Calculations on HInSe<sub>2</sub> [R3m, rhombohedral] with RPA@r2SCAN yield a formation energy of -0.32 eV per atom.
Calculations on LiIn3As2Te2 [P-4m2] with DFT-PBEsol yield a formation energy of -0.38 eV per atom.
Calculations on TaSi<sub>4</sub>GeC<sub>4</sub> [Cm, monoclinic] with DFT-r2SCAN yield a formation energy of 0.08 eV per atom.
Calculations on BaZrSb2O8 [P-3m1] with DFT-HSE06 yield a formation energy of -2.07 eV per atom.
Calculations on MgAu<sub>2</sub>GeS<sub>2</sub>Se<sub>2</sub> [C2, monoclinic] with r2SCAN+D3(BJ) (remark: doubtful: it includes the strain energy of another functional's geometry) yield a formation energy of -0.55 eV per atom.
With BLYP+D3(BJ), we obtain for LiN3 [R-3m] a formation energy of -0.41 eV per atom. In the lab, LiN3 (C2/m) shows a formation enthalpy of 10.8 kJ/mol (298 K).
Calculations on Cd<sub>3</sub>ZnTe<sub>4</sub> [Pm, monoclinic] with DFT-PBEsol yield a formation energy of -0.37 eV per atom.
Calculations on Sr2ScAlO6 [Fm-3m] with DFT (LDA) yield a formation energy of -3.11 eV per atom.
Calculations on Mg<sub>4</sub>Zn<sub>3</sub>O<sub>7</sub> [I4/mmm, tetragonal] with SCAN (remark: doubtful: it includes the strain energy of another functional's geometry) yield a formation energy of -2.42 eV per atom.
With r2SCAN+D3(BJ)-ATM, we obtain for Cd2Si2P3Bi [C2] (remark: doubtful: it includes the strain energy of another functional's geometry) a formation energy of -0.10 eV per atom.
With PET-OMat-S (machine-learned potential), we obtain for CdHg<sub>3</sub>SSe<sub>2</sub>Te [Cm, monoclinic] a formation energy of -0.26 eV per atom.
Calculations on TiIrNiZn [I-4m2, tetragonal] with DFT-HSE06 yield a formation energy of -0.65 eV per atom.
With WC, we obtain for ZrSi [Pm-3m] a formation energy of -0.43 eV per atom. Measurements on ZrSi (phase not stated) find a formation enthalpy of -35.4 kcal/mol (298 K).
Calculations on Ge<sub>7</sub>S<sub>2</sub>SeTe<sub>4</sub> [R3m, rhombohedral] with SCAN (remark: doubtful: it includes the strain energy of another functional's geometry) yield a formation energy of -0.08 eV per atom.
With DFT-HSE06, we obtain for TaGe2 [P6222] a formation energy of -0.28 eV per atom.
With DFT-HSE06, we obtain for Ca<sub>3</sub>GeO<sub>5</sub> [P-43m, cubic] a formation energy of -2.64 eV per atom.
Calculations on BaSrLa<sub>4</sub>Ca<sub>2</sub>O<sub>10</sub> [I422, tetragonal] with DFT-r2SCAN yield a formation energy of -3.23 eV per atom.
With DFT-r2SCAN, we obtain for BaScNi<sub>2</sub>Si<sub>2</sub> [P4mm, tetragonal] a formation energy of -0.56 eV per atom.
With DFT-PBEsol, we obtain for Ti<sub>4</sub>Ga<sub>3</sub>Hg [I4/mmm, tetragonal] a formation energy of -0.42 eV per atom.
With vdW-DF3-opt2, we obtain for AgGaC4N4 [P-43m] a formation energy of 0.44 eV per atom.
With DFT (LDA), we obtain for CdAlF<sub>6</sub> [R-3, rhombohedral] (remark: doubtful: it includes the strain energy of another functional's geometry) a formation energy of -2.67 eV per atom.
Calculations on TiSi<sub>3</sub>C<sub>4</sub> [R3m, rhombohedral] with LAK (remark: doubtful: it includes the strain energy of another functional's geometry) yield a formation energy of -0.22 eV per atom.
Calculations on Cs<sub>5</sub>CuSb<sub>2</sub> [R-3m, rhombohedral] with DFT-HSE06 yield a formation energy of -0.41 eV per atom.
With RPA@r2SCAN, we obtain for CuAuAgIn [I-4m2, tetragonal] a formation energy of -0.10 eV per atom.